## bare a-Al2O3, C atom (in C3H9Si; bonded to 3 H and Si; one of 3 alike) of reacted SiMe3Cl (split into C3H9Si (on O) and Cl (on Al)), surface concentration Γ = 0.90 nm⁻²
r2SCAN ΔSCF on r2SCAN+rVV10 geometries results
remark: not checked against measurements; one small patch, and a learned potential made the glass; other products may be lower
C 1s photoelectron line shift in binding energy, with C coordinated to 3 H and one Si in TMCS vapor set to zero: -0.51 eV
initial-state component of the C 1s core-level shift (CLS) with respect to C bonded to 3 H and Si in the free SiMe3Cl molecule: 0.28 eV
relaxation contribution to the C 1s BE shift relative to C bonded to 3 H and Si in the free SiMe3Cl molecule: -0.79 eV

## AuAl2 in Fm-3m, S trapped at a vacancy of Al, S next to 4 Au and 6 Al, including the vacancy's formation, S taken from H2S with release of H2, removed Al referred to the pure element
PBEsol on rescaled r2SCAN geometries results
remark: not checked against measurements
energy of solution ΔE_sol (ZPE not included): 1.69 eV
solution energy including r2SCAN zero-point energy: 1.59 eV

## Ta in Im-3m, cubic, substitutional Ar on the Ta site at the 1/2⟨111⟩ screw dislocation, 1/2⟨111⟩ dislocation, line along ⟨111⟩, one defect every 8.5 Å along the dislocation
PBEsol results
Ar nearest-neighbour distance in bulk: 2.61 Å
Löwdin atomic charge on Ar (bulk): 0.53 e

## planar-constrained layered hexagonal phase of AlN with 2.08% of the cations replaced by Ti and 2.08% of the anions by C, zero pressure, one Al47TiCN47 SQS
r2SCAN+rVV10 results
cell volume divided by the number of cation sites: 19.50 Å³
axial ratio c/a: 1.258

## GaN with 8.33% cation-site In doping in the layered-hexagonal (h-BN-type) phase, layers held planar, pinned to the wurtzite polymorph's (0001) surface mesh, biaxial in-plane strain of +1%, cation disorder from a single Ga44In4N48 SQS
PBEsol results
remark: not checked against measurements
relative energy (wurtzite film = 0): 495.3 meV per formula unit

## β-Si3N4(0001) functionalized with NH2 at 6.0/nm² and NH at 6.0/nm², band of the antisymmetric N-H stretch of weakly hydrogen-bonded NH2 bonded to Si (one mode per cell) at the reacting site before the step N-H* + B2H6 → N-B2H5* + H2, lateral cell size 1.5 nm²
rev-vdW-DF2 results
average interatomic distance in the bonds that stretch: 1.021 Å

## SiH3N(CH3)2 on Ni-terminated δ-Ni2Si(100) (b < a < c setting) with 2.9 CH2CHCH2 nm⁻² preadsorbed, simulation cell of 1.05 nm² in the surface plane
RPBE//rev-vdW-DF2 results
remark: the same calculation in rev-vdW-DF2 missed its lab check on clean surfaces; the layer rearranges into a higher form than its reference, and a lower one may exist; it may split as it lands; an adsorbed state may be short-lived
ΔΔE_ads vs. clean surface (positive = weaker binding): 1.05 eV

## alpha-cristobalite SiO2 (101) surface carrying 4.9 × 10¹⁴ single silanols/cm², band of the O-H stretch of weakly hydrogen-bonded OH bonded to Si (3 modes per cell) at the reacting site after the step O-SiMe3* + Al2Me6 → O-Al2Me5* + SiMe4 (earlier: SiMe3(NMe2) binds at O-H and loses NMe2 as HNMe2), lateral cell size 1.6 nm²
rev-vdW-DF2 results
remark: not checked against measurements; the product may have lower forms
out-of-plane IR intensity per cell: 210 km/mol

## ZrSiO4 in I4_1/amd, tetragonal, vacancy–vacancy complex (VSi–VO), charge -1, spin 1/2, about C1 symmetry, nucleus: O with 2 Zr at 1.92 to 2.00 Å, 2.6 Å from the atom with the most spin
PBEsol on HSE06 geometries results
remark: this charge is never the stable one
Fermi contact hyperfine coupling a_iso of ¹⁷O: -12.6 MHz
electron–nuclear dipolar coupling constant T for ¹⁷O (A∥ = A_iso + 2T): -8.18 MHz
¹⁷O quadrupole coupling constant: 1.45 MHz
Voronoi spin population of the atom: 0.050 electrons

## aqueous-phase B–O bond scission by H2O in the B(OH)2–OSi(OH)3 cluster model of borosilicate glass, associative pathway in pure water, 4 extra explicit H2O
r2SCAN-D4/SMD//B3LYP-D4 results
remark: this method missed its lab check; the change with temperature is unreliable
log10 of the pseudo-first-order Eyring rate constant per bond in s⁻¹ at 80 °C in pure water: 4.9
log10 of the pseudo-first-order Eyring rate constant per bond in s⁻¹ at 160 °C in pure water: 4.4

## N-on-Si substitutional center near the interface of SiO2 with the polar basal planes of 4H-SiC, 4H-SiC(000-1)/SiO2, C face, interface 2, 0.6 Å inside the SiC, site coordination 4 C
HSE06 results
remark: one site in one model
total spin magnetic moment (q = 0): 1 Bohr magnetons
minimum bond length at the N atom (N–Si bond), charge state 0: 1.736 Å
intrinsic atomic orbital charge, N atom, q = 0: -1.08 e
largest atomic Hirshfeld spin population, on C, charge state 0: 0.47 Bohr magnetons

## GeS2 in the amorphous state, reaction Ge-S + H2 → Ge-H + H-S of one molecule with one Ge-S bond, for cleavage of one 2.25 Å bond selected for a low transition-state energy, where the attacked Ge has 4 S neighbors and the departing S has 2 Ge neighbors, with an Ge–S–Ge angle of 104°
r2SCAN+rVV10 results
remark: a learned potential made the glass; other bonds change too; the molecule is no longer intact at the start; includes a lasting rearrangement of the glass
zero-point energy correction to the pre-reaction complex energy (relative to the free gas and the empty glass): 0.02 eV

## reaction Co(Me-amd)2* → Co(CH3NC(CH3)NCH2)(Me-amd)* + H* on Co/Si-terminated CoSi(100) precovered with 3.8 I per nm², 1.56 nm² cell, Me-amd: N,N'-dimethylacetamidinate
harmonic transition-state theory on RPBE//rev-vdW-DF2 results
remark: the barrier may be far too high, as the path may not begin at the reactant's lowest pose; the search may have missed a lower arrangement of the layer; any barrier to entering the layer is left out; may be too fast, as any rise to the separated fragments isn't counted
decadic logarithm of the reactive sticking coefficient at 300 °C in the absence of blocking by the layer: -19.0

## SiO2 on the polar faces of GaN, N dangling bond (backed by three Ga) with O in place of the N (charge 0; 1.0 Å into the GaN from the interface at the N face (000-1) of GaN; nearest its centre are O at 0.0 Å, Ga at 1.9 Å and Ga at 1.9 Å) in a stack
PBEsol on HSE06 geometries results
remark: atoms' shifts narrowly missed their lab check; one small model of the interface
average initial-state Ga 2p BE shift due to the defect for the 2 atoms in the lower-valued of 2 groups 1.9 Å from its center: 0.06 eV
defect-induced ΔEB(Ga 2p) (initial state, one atom 1.9 Å from the defect center, higher of 2 distinct values there): 0.11 eV
mean initial-state N 1s core-level shift (CLS) in binding energy due to the defect for 2 atoms at 2.9 Å from its centre: -0.04 eV
defect-induced initial-state Ga 2p core-level shift for one atom 2.9 Å from the defect center: -0.02 eV
defect-induced initial-state N 1s core-level shift for one atom 3.0 Å from the defect center: -0.03 eV
defect-induced initial-state O 1s core-level shift for one atom 3.0 Å from the defect center: -0.16 eV

## the gas-phase insertion SiH(CH3)3 + GeH2 → CH3Si(CH3)2GeH3
ωB97M-V//ωB97X-D3(BJ) results
remark: this method missed its lab check on activation energies; a lower saddle may exist
enthalpy of activation at 298 K (singlet pathway, from separated reactants): -27.0 kJ mol⁻¹

## m-ZrO2, N interstitial (N_i), overall spin moment 1 μB when the defect charge is 0, 0 μB when it is -1, metastable arrangement when it is 0
r2SCAN + one-dimensional multiphonon theory with HSE06 coupling results
remark: one charge is never the lowest (negative U); the host also self-traps holes; from an extrapolated curve; other routes probably dominate; near or past the s-wave limit, so it only shows fast capture; depends on where the coupling is taken; such values missed their lab check badly, and real capture can be far faster
hole capture cross section by direct multiphonon emission at 300 K for the defect in charge state -1: 1.4e-14 cm²